| Formula | System | Theory | Remark | Bader charge of Cu (ground state) [e] | Bader charge of Cu (with the core hole, counting its charge) [e] | Range of the initial-state Cu 2p3/2 shifts over the like atoms (highest less lowest) [eV] |
|---|---|---|---|---|---|---|
| clean Cu(111) | surface Cu atom (bonded to 9 Cu, and to Al of the adsorbate; level with the adsorbate-free surface's top heavy atom; one of 3 alike) beside reacted Al2Cl6 (split into Al2Cl5 (on Cu) and Cl (on Cu)), at a coverage of 1.14/nm² | r2SCAN on r2SCAN+rVV10 geometries | other products may be lower | -0.06 | 0.47 | 0.50 |